First-principles data

LaLuGeI2, free-standing 2D crystal, +1.2% equibiaxial in-plane strain by DFT (PBEsol) => CBM effective mass 0.24 m_0
ordered Sn0.75Ge0.25O (Cm) by DFT-LDA => harmonic average of the effective mass of holes over crystal directions 0.950 m_0
TmTiFe10Ni (Imm2) by DFT (PBE) => lattice parameter a 4.673 Å, b-axis length 8.480 Å, lattice parameter c 8.426 Å
Ge3As4 (I-43d), -0.8% equibiaxial strain in (001) by SevenNet-l3i5+D3(BJ) (machine-learned potential) => min. optical phonon freq. at Γ (imag. as negative) 22.65 cm⁻¹
TiCrC2 (R-3m), -3.6% uniaxial deformation along [0001] by DFT (PBEsol) => lattice parameter a 2.957 Å, lattice parameter c 13.90 Å, D_calc 5.860 g/cm³, nearest-neighbor distance averaged over all atoms 2.046 Å, shortest center-to-vertex distance in the Ti coordination polyhedron 2.100 Å, first-shell Ti bond distance (max.) 2.100 Å
beta-sodium disulfide, -1.5% equibiaxial strain in (11-20) by DFT (PBE) => CBM effective mass 0.54 m_0
InScAl2N4 (Cm) by PET-OMAD-S (machine-learned potential) => min. optical phonon freq. at Γ (imag. as negative) 121.9 cm⁻¹
OsZr (Pm-3m) by DFT (PBEsol) => electronic DOS in a window of about ±0.2 eV centered on the Fermi energy 0.205 states/eV per atom, average vF 9.386 10⁵ m/s
ordered W0.5Mo0.5Co3 (P-6m2), +1% uniaxial deformation along [0001] by EAM (force field) => mean atomic volume 12.2 Å³ per atom
Pd2CoNiO4 (P2/m) by PET-OMat-S (machine-learned potential) => mean atomic volume 10.9 Å³ per atom
PbSi3C3Sn (Cm) by PET-OMat-S (machine-learned potential) => mean atomic volume 16.1 Å³ per atom
AuCuAl4 (Cccm), -1.2% uniaxial deformation along [100] by DFT (PBEsol) => first-shell Cu bond distance (max.) 2.655 Å, average strain perpendicular to the loading direction 0.322 %
WGe2SiO8 (Immm), -1.2% equibiaxial strain in (001) by DFT-LDA => mean atomic volume 9.3 Å³ per atom
In2PAs (P-4m2) by HSE06 hybrid DFT => theoretical lowest direct band-gap energy E_dir 0.726 eV
Cd2Zn2Se3Te (Cm), -4.5% biaxial strain in the (001) plane by DFT (PBEsol) => E(ε) − E(0) 25.73 meV per atom, mean in-plane stress (negative in compression) -3.517 GPa
SrAgOF (P4/nmm), under 4 GPa pressure by revPBE => theoretical bandgap energy 0.51 eV
PSe (P-3m1), +2.25% uniaxial deformation along [11-20] by PBE+D3(BJ) => E(ε) − E(0) 3.159 meV per atom, applied uniaxial stress (σ > 0 for tension) 2.390 GPa
InGaSSe, free-standing 2D crystal, +0.75% equibiaxial in-plane strain by HSE06@PBE => theoretical lowest direct band-gap energy E_dir 2.186 eV
Mn6SnGe (P4/mmm) by SevenNet-l3i5 (machine-learned potential) (remark: not the ground state) => heat of formation 0.03 eV per atom
Sr3AlNbO7 (I4mm) by SevenNet-l3i5 (machine-learned potential) => Voigt–Reuss–Hill shear modulus 57.74 GPa, isotropic Young's modulus in the Voigt–Reuss–Hill (VRH) scheme 147.1 GPa, elastic constant C11 252.0 GPa, elastic constant C12 76.56 GPa, elastic constant C13 87.18 GPa, elastic constant C33 95.14 GPa
ordered Sn0.5Si0.5S2 (I-4) by DFT-LDA (remark: doubtful) => harmonic average of the effective mass of holes over crystal directions 0.674 m_0
LiAgV2O4 (P2/m) by PET-OMat-S (machine-learned potential) => min. optical phonon freq. at Γ (imag. as negative) 88.47 cm⁻¹
MoW2O9 (Cmmm), +3% strain along [001], no Poisson relaxation by DFT (PBE) => E(ε) − E(0) 20.27 meV per atom, applied uniaxial stress (σ > 0 for tension) 13.75 GPa
CsCl-type ZnAu by DFT-LDA => electronic DOS in a window of about ±0.2 eV centered on the Fermi energy 0.233 states/eV per atom, average vF 14.59 10⁵ m/s